| formula | space group | case | theory | remark | result | measured |
|---|---|---|---|---|---|---|
| YAl3N4 | Cm | Ru on Y's site, an ordered alloy | DD-RSH-CAM | less sure for a partly filled d or f shell; a charge may not be stable | transition level above valence band (-1/-2) 4.19 eV; transition level below conduction band (-1/-2) 0.08 eV | - |
| V_Se in free-standing monolayer GaSe | - | - | rev-vdW-DF2 | such values missed their lab check | transition level above valence band (0/-1) 1.77 eV; transition level below conduction band (0/-1) 0.09 eV; transition level relative to the vacuum level (0/-1) -4.25 eV; transition level above valence band (-1/-2) 2.41 eV; transition level below conduction band (-1/-2) -0.55 eV; transition level relative to the vacuum level (-1/-2) -3.60 eV | - |
| S on W's site in free-standing monolayer WS2 (2H) under 4% biaxial tension | - | - | dielectric-dependent range-separated hybrid r2SCAN | such values missed their lab check | transition level above valence band (0/-1) 1.59 eV; transition level below conduction band (0/-1) 0.32 eV; transition level relative to the vacuum level (0/-1) -4.58 eV | - |
| monoclinic hafnium dioxide | P21/c | Co-for-Hf substitution | HSE06 | less sure for a partly filled d or f shell; the host's gap may be too narrow; this method missed its lab check | transition level above valence band (+1/0) 0.45 eV; transition level below conduction band (+1/0) 5.24 eV; transition level above valence band (0/-1) 0.83 eV; transition level below conduction band (0/-1) 4.85 eV; transition level above valence band (-1/-2) 2.15 eV; transition level below conduction band (-1/-2) 3.53 eV | - |
| vacancy of Se beside a vacancy of Se across the layer in free-standing monolayer GeSe (puckered) | - | - | HSE06 | the same atoms are lower as another defect; such values missed their lab check | transition level above valence band (+1/0) 0.15 eV; transition level below conduction band (+1/0) 1.76 eV; transition level relative to the vacuum level (+1/0) -4.97 eV; transition level above valence band (0/-1) 1.43 eV; transition level below conduction band (0/-1) 0.47 eV; transition level relative to the vacuum level (0/-1) -3.68 eV | - |
| cubic cadmium(II) sulfide | F-43m | P-for-S substitution | G0W0 from r2SCAN + r2SCAN relaxation energies | may be too deep; a charge may not be stable; not converged with the cell's size; not checked against measurements | transition level above valence band (+2/+1) 0.29 eV | - |
| silicon interstitial embedded in the layer of an unsupported 2H-MoSe2 monolayer | - | - | r2SCAN+rVV10 | the same atoms are lower as another defect; such values missed their lab check | transition level above valence band (+1/0) -0.16 eV; transition level below conduction band (+1/0) 1.73 eV; transition level relative to the vacuum level (+1/0) -5.74 eV; transition level above valence band (0/-1) 1.90 eV; transition level below conduction band (0/-1) -0.33 eV; transition level relative to the vacuum level (0/-1) -3.68 eV | - |
| zircon-type hafnium orthosilicate | - | Y-for-Hf substitution | DD-RSH-CAM | a lower state may be missing; a charge may not be stable; the carriers may be the host's own; this method missed its lab check | transition level above valence band (+1/0) 1.34 eV; transition level below conduction band (+1/0) 7.52 eV | - |
| N_O in a-InGaZnO4 | - | original O-site coordination: Ga, Zn and In at 1.89, 2.02 and 2.18 Å, respectively | r2SCAN | a learned potential made the glass; not checked against measurements, and a related check on crystals missed; one site in one model | transition level above valence band (+1/-1) 0.44 eV | - |
| wurtzite gallium(III) nitride | - | Pt interstitial, spin-polarized, total moment 1 μB at charge state +1 and 0 μB at charge state 0 | r2SCAN | this method missed its lab check | transition level above valence band (+1/0) 0.71 eV; transition level below conduction band (+1/0) 1.66 eV | - |
| amorphous SiOCN with 11% H and one added Cu atom | - | average of the lowest-energy sites of the cells | r2SCAN | not checked against measurements; the glass is a bond-switching model | transition level above valence band (+1/0) 2.29 eV; transition level above valence band (0/-1) 2.52 eV | - |
| lateral Te divacancy within one Te sublayer of unsupported monolayer 2H-MoTe2 | - | - | rev-vdW-DF2 | such values missed their lab check | transition level above valence band (+1/0) -0.19 eV; transition level below conduction band (+1/0) 1.30 eV; transition level relative to the vacuum level (+1/0) -5.27 eV | - |
| Ta on W's site in free-standing monolayer WSSe (Janus 2H) | - | - | rev-vdW-DF2 | depends on the cell's size; such values missed their lab check | transition level above valence band (+1/0) -0.27 eV; transition level below conduction band (+1/0) 2.02 eV; transition level relative to the vacuum level (+1/0) -5.91 eV | - |
| diamond cubic Si | Fd-3m | Rh on Si's site, net spin 0 μB at charge +1 and 1 μB at charge 0 | r2SCAN | this method missed its lab check | transition level above valence band (+1/0) 0.42 eV; transition level below conduction band (+1/0) 0.35 eV | Si (Fd-3m): defect level below the conduction band = 0.58 eV (for Rh, donor, substitutional, DLTS), defect level below the conduction band = 0.57 eV (for Rh, donor, substitutional) |
| interstitial O in amorphous In-Ga-O with an In/Ga atomic ratio of 3/1 | - | local structure when q = 0: peroxide unit, O–Ga/O–In = 1.95/2.22 Å for one O and 1.93/2.33 Å for the other | HSE06 | a learned potential made the glass; not checked against measurements, and a related check on crystals missed; one site in one model | transition level above valence band (0/-2) 1.80 eV | - |
| V_S in free-standing monolayer 1T-PtS2 | - | - | rev-vdW-DF2 | such values missed their lab check | transition level above valence band (+1/0) 0.05 eV; transition level below conduction band (+1/0) 1.71 eV; transition level relative to the vacuum level (+1/0) -6.52 eV; transition level above valence band (0/-1) 1.77 eV; transition level below conduction band (0/-1) -0.01 eV; transition level relative to the vacuum level (0/-1) -4.79 eV | - |
| N_O in amorphous In-Ga-Zn-O (In:Ga:Zn = 1:3:2) | - | O site originally coordinated by two Ga at 1.86 and 1.89 Å and one In at 2.19 Å | HSE06 | a learned potential made the glass; not checked against measurements, and a related check on crystals missed; one site in one model; includes a lasting rearrangement of the glass | transition level above valence band (+1/-1) 1.55 eV | - |
| monoclinic zirconium oxide | - | Ag-for-Zr substitution | DD-RSH-CAM | less sure for a partly filled d or f shell | transition level above valence band (-2/-3) 3.27 eV; transition level below conduction band (-2/-3) 3.02 eV | - |
| Al7BN8 | Cm | Zr-for-B substitution, ordered alloy | G0W0 from r2SCAN + r2SCAN relaxation energies | less sure for a partly filled d or f shell; the host's gap may be too narrow; not converged with the cell's size; not checked against measurements | transition level above valence band (+1/0) 4.54 eV | - |
| C_Se substitutional impurity in free-standing monolayer SnSe with a puckered honeycomb lattice | - | - | r2SCAN+rVV10+SOC | depends on the cell's size; one charge is never the lowest in HSE06 (negative U); an unsure charge correction; such values missed their lab check | transition level above valence band (+2/+1) -0.19 eV; transition level below conduction band (+2/+1) 1.49 eV; transition level relative to the vacuum level (+2/+1) -4.84 eV | - |
| β-gallia | C2/m | C-for-O substitution complexed with a Mg-for-Ga substitution, lowest-energy configuration for each charge state | r2SCAN | the pair may not be bound; its two charges lie on unlike sites or axes; not checked against measurements | transition level above valence band (-1/-2) 2.79 eV; pressure coefficient of the transition level's height above the valence band (-1/-2) 27 meV/GPa; pressure coefficient of the transition level's depth below the conduction band (-1/-2) 18 meV/GPa | - |
| free-standing 1T-PtSe2 monolayer with Ta at the Pt site | - | - | HSE06 | such values missed their lab check | transition level above valence band (+1/0) 1.06 eV; transition level below conduction band (+1/0) 0.92 eV; transition level relative to the vacuum level (+1/0) -5.08 eV | - |
| sapphire (aluminium oxide) | - | K interstitial | HSE06 | a lower state may be missing; the carriers may be the host's own; the host's gap may be too narrow; this method missed its lab check | transition level above valence band (+1/0) 7.35 eV; transition level below conduction band (+1/0) 0.76 eV | - |
| zircon-type ZrSiO4 | - | Mg-for-Zr substitution | DD-RSH-CAM | - | transition level above valence band (0/-2) 2.22 eV; transition level below conduction band (0/-2) 5.75 eV | - |
| 4H-carborundum | - | Mg-for-Si substitution complexed with a missing C atom, hexagonal (h) C site and quasicubic (k) Si site, spin moment 1 μB (q = -1) and 0 μB (q = -2), metastable at q = -1 | HSE06 | - | transition level above valence band (-1/-2) 2.83 eV; transition level below conduction band (-1/-2) 0.31 eV | - |
| Si on P's site in free-standing monolayer phosphorene | - | - | dielectric-dependent range-separated hybrid r2SCAN | such values missed their lab check | transition level above valence band (0/-1) 1.33 eV; transition level below conduction band (0/-1) 0.82 eV; transition level relative to the vacuum level (0/-1) -4.43 eV | - |
| bixbyite scandium(III) oxide | - | Si-for-Sc substitution, substitutional on Wyckoff letter d (multiplicity 24), surrounded by 6 oxygen atoms averaging 2.12 Å away | HSE06 | the host's gap may be too narrow; this method missed its lab check | transition level above valence band (+1/-1) 5.04 eV; transition level below conduction band (+1/-1) 0.67 eV | - |
| rhombohedral germanium monotelluride | - | Ag interstitial | HSE06 | a lower state may be missing; spin-orbit coupling matters here, and is left out; less sure for a partly filled d or f shell; this method missed its lab check | transition level above valence band (+1/-1) 0.50 eV; transition level below conduction band (+1/-1) 0.23 eV | - |
| extra La atom in organosilicate glass (SiCOH) with CH2 as a quarter of its bridges | - | average of the lowest-energy sites of the cells | DD-PBE0 on r2SCAN geometries | not checked against measurements; the glass is a bond-switching model | transition level above valence band (+3/+2) 3.45 eV; transition level above valence band (+2/+1) 3.74 eV; transition level above valence band (+1/0) 6.49 eV | - |
| OH on S's site in free-standing monolayer 1T-SnS2 | - | - | dielectric-dependent range-separated hybrid r2SCAN | a shallow level, mostly set by the cell's size; depends on the cell's size; such values missed their lab check | transition level above valence band (+1/0) 2.68 eV; transition level below conduction band (+1/0) 0.90 eV; transition level relative to the vacuum level (+1/0) -5.34 eV | - |
| ordered Sc0.125Al0.875N | Cm | W-for-Al substitution, ordered compound, not a random alloy, Wyckoff site 2a, 4 × N at d_avg = 1.91 Å | HSE06 | spin-orbit coupling matters here, and is left out; less sure for a partly filled d or f shell; the host's gap may be too narrow | transition level above valence band (+3/+2) 1.72 eV; transition level below conduction band (+3/+2) 3.66 eV; transition level above valence band (+2/+1) 2.48 eV; transition level below conduction band (+2/+1) 2.90 eV; transition level above valence band (+1/0) 3.71 eV; transition level below conduction band (+1/0) 1.67 eV | - |
| free-standing 1T-HfS2 monolayer with Ta at the Hf site | - | - | dielectric-dependent range-separated hybrid r2SCAN | depends on the cell's size; a charge is only barely stable; such values missed their lab check | transition level above valence band (-1/-2) 3.00 eV; transition level below conduction band (-1/-2) 0.05 eV; transition level relative to the vacuum level (-1/-2) -4.49 eV | - |